Calculated properties

Task: estimate the RPBE-D3//r2SCAN+rVV10 result for tricarbonyl(1,3-cyclohexadiene)ruthenium adsorbed on bare Cu2O(111) (coverage 0.81 per nm², reacted: split into RuC3O3 (on Cu and O) and C6H8 (on Cu), 4 Ru-C bonds opened) (remark: not checked against measurements; other products may be lower).
Answer: reactive adsorption energy from the gas (negative if exothermic) -2.20 eV

Q: What does rev-vdW-DF2//r2SCAN+rVV10 give for the SiH3(NiPr2)/monoclinic HfO2(001) adsorption system, bare surface (coverage 0.95 per nm², reacted: split into SiC6H16N (on Hf and O) and H (on Hf), 1 Si-H bond opened) (remark: not checked against measurements; the surface is metastable, as it has a lower form; other products may be lower)?
A: The reactive adsorption energy from the gas (negative if exothermic) is -2.23 eV.

Q: What does ωB97M-V//r2SCAN+rVV10 give for HBr on unterminated Si(111)-(2×2) adatom/rest-atom surface (coverage 0.65 per nm², reacted: split into Br (on Si) and H (on Si), 1 Br-H bond opened) (remark: the same calculation in r2SCAN+rVV10 missed its lab check; other products may be lower)?
A: The reactive adsorption energy from the gas (negative if exothermic) is -2.90 eV.

Q: What does ωB97M-V//r2SCAN+rVV10 give for Si2H6 on Ge(100)-(2×1) where every dimer carries one OH on one atom and one H on the other, the OH always on the same side of the row (coverage 0.78 per nm², reacted: split into SiOH3 (with OH from the surface, on Ge) and SiH4 (unbound), 1 Si-H and 1 Si-Si bonds opened and 1 Si-H bond formed) (remark: not checked against measurements; other products may be lower)?
A: The reactive adsorption energy from the gas (negative if exothermic) is -1.58 eV.